Simulation summary

At the LAK on r2SCAN geometries level, an O atom (neighbours Ga at 1.84 Å (which has 4 O), Zn at 1.95 Å (4 O), In at 2.12 Å (4 O); 3.2 Å from the defect) at an O vacancy (charge +1; the missing O was bonded to 1 In and 3 Zn; nearest metals Zn at 2.0 Å, In at 2.1 Å, Zn at 2.2 Å, Zn at 2.5 Å and Zn at 3.4 Å) in amorphous InGaZnO4 (remark: not checked against measurements; a learned potential made the glass; it may ionize in a larger cell; this form is never the stable one in HSE06) shows a ¹⁷O isotropic hyperfine coupling constant of -52.8 MHz, an oxygen-17 principal hyperfine parameter A of smallest magnitude of -43.1 MHz, an oxygen-17 principal hyperfine parameter A of intermediate magnitude of -43.6 MHz and a ¹⁷O hyperfine principal value (largest in magnitude) of -71.8 MHz.